AM05 predicts that P$_{\mathrm{Ge}}$ (site 5 of 5) in triclinic Sn$_6$CGe$_5$ in P1, no. 1 (site fraction 1/10) (remark: doubtful: it includes the strain energy of another functional's geometry) has a substitution energy E$_{sub}$ of 0.09 eV.

r2SCAN+rVV10 predicts that a neutral Ga-on-Sb antisite (site 2 of 3) in Ga7P2As2Sb3 in Cm (28-atom cell, from the pure elements) (remark: doubtful: it includes the strain energy of another functional's geometry) has an E$_f$ of 1.19 eV.

rVV10 predicts that a sheet of Ga2Se3 in C2/m (1 layer) has a valence band maximum below the vacuum level of 5.37 eV.

DFT-r2SCAN gives C$_{\mathrm{N}}$ in cubic copper palladium nitride in Pm$\bar{3}$m, no. 221 (site fraction 1/8) a cell parameter a of 3.844 Å, a ⟨d⟩ from the doped site to its 6 NNs of 1.911 Å and a per-atom volume change ΔV/V$_0$ of 0.000 %.

DFT-HSE06 gives Ge$_{\mathrm{Ni}}^{×}$ (13-fold site) in hexagonal dinickel germanide in P$\bar{6}$2m, no. 189 (calculated in a cell of 27 atoms) a mean density of states in a window of roughly ±0.4 eV centred on E$_F$ of 0.200 states/eV per atom.

DFT (LDA) gives Zn$_{\mathrm{Y}}^{×}$ in tetragonal YZnGa$_2$ in P4/mmm, no. 123 (32-site supercell, all Δμ = 0 relative to the elemental phases) (remark: doubtful: it includes the strain energy of another functional's geometry) an E$_f$ of 3.57 eV.

DFT (LDA) gives Zr$_{\mathrm{Sc}}$ in tetragonal ScRhAu$_2$ in P4/mmm, no. 123 (site fraction 1/8) (remark: doubtful: it includes the strain energy of another functional's geometry) a substitution energy E$_{sub}$ of 0.82 eV.

DFT-r2SCAN gives Hg$_{\mathrm{Al}}$ in trigonal MnIr$_3$Al$_2$ in P$\bar{3}$m1, no. 164 (site fraction 1/12) (remark: doubtful) a substitution energy E$_{sub}$ of 4.09 eV.

DFT-r2SCAN predicts that orthorhombic Ta$_3$Nb$_2$Ge in Cmmm, no. 65 has a volume per atom of 17.5 Å³ per atom.

DFT-PBEsol gives a neutral Cs vacancy (8-fold site) in Cs4SrSn3Se9 in R3 (34-atom cell) a total spin moment m$_s$ of the cell of 1 μB and a largest atomic spin magnetic moment of 0.139 μB.

DFT-HSE06 predicts that the (100) surface of Hf2B3 in Cmcm (6.9 Å film) (remark: doubtful: it includes the strain energy of another functional's geometry) has a surface energy of 3.75 J/m².

DFT-HSE06 predicts that a (11$\bar{2}$0)-oriented film of La$_2$Al$_2$Se (roughly 9 angstroms thick, using the ordered phase's crystallographic axes) (remark: doubtful: this k-mesh is coarse for a metal) has a work function φ of 3.54 eV.

DFT-PBEsol predicts that a (100)-oriented film of Al$_2$BP$_3$ (roughly 7 angstroms thick, using the ordered phase's crystallographic axes, outermost phosphorus atoms replaced by antimony) (remark: doubtful: the gap is so narrow that the bands may be crossed or inverted) has a calculated E$_g$ of 0.13 eV.

DFT-PBEsol predicts that cubic Zr$_4$Rh$_4$Sb$_3$As in P$\bar{4}$3m, no. 215 (remark: doubtful: two programs disagree under PBEsol) has an electron effective mass m* of 1.29 m_0.

DFT-HSE06 predicts that a (100) slab of tetragonal MgPt$_5$Al$_2$ in I4/mmm, no. 139 (film 10.0 angstroms in thickness) (remark: doubtful: it includes the strain energy of another functional's geometry) has a surface energy of 1.79 J/m².

DFT-HSE06 gives the (010) surface of VCr5 in Cmmm (18.0 Å film) a work function φ of 4.93 eV.